At the r²SCAN+rVV10 level, Pt4TaS6Se4 in #156 shows a computed band gap E_g of 0.00 eV.

According to HSE06 hybrid DFT, Ge2N2O in #36 has a computed band gap E_g of 4.53 eV.

According to r²SCAN+rVV10, ScAgZnAl in F-43m (on the lattice of ScCuZnAl) has a computed band gap E_g of 0.00 eV.

According to DFT (PBEsol), Cr3Si-type Nb3Sb (ε_[001] = +2%, uniaxial) has a computed band gap E_g of 0.00 eV. Measurements on unstrained Nb3Sb (A15, Pm-3n) find a band gap of 0 eV (a metal, no gap).

At the HSE06 hybrid DFT level, K2Na4I5Cl in #12 shows a computed band gap E_g of 4.50 eV.

According to BEEF-vdW, InSc2Al4N7 in R3m (-1% biaxial strain in the (0001) plane) has a computed band gap E_g of 1.62 eV.

At the GFN1-xTB (tight binding) level, PtZrS4 in #109 shows a computed band gap E_g of 0.00 eV.

At the DFT-LDA level, PtFe2 in #164 (P = 20 GPa) shows a computed band gap E_g of 0.00 eV.

At the HISS level, Ga2ScY3Se6 in #8 (biaxially strained by +0.8% in the (100) plane) shows a computed band gap E_g of 0.00 eV.

At the WC level, SnPbSeTe in #25 (biaxially strained by -1.2% in the (001) plane) shows a computed band gap E_g of 0.00 eV.

According to DFT (PBEsol), ZnCd4Se5 in #82 ((001) biaxial strain, ε_∥ = -3.6%, ε_⊥ = 0) has a computed band gap E_g of 0.71 eV.

According to WC, Al5LiIr6 in #65 has a computed band gap E_g of 0.00 eV.

According to WC, LaFeO3 in R-3c (spins 90° spiral) has a computed band gap E_g of 0.00 eV.

At the DFT (PBEsol) level, Y4CaSrO8 in #38 ((001) biaxial strain, ε_∥ = +2.4%, ε_⊥ = 0) shows a computed band gap E_g of 3.18 eV.

At the r2SCAN meta-GGA level, RuAg2O2F4 in C2/m shows a computed band gap E_g of 0.89 eV.

According to r²SCAN-L, NiLaCd2 in #63 has a computed band gap E_g of 0.00 eV.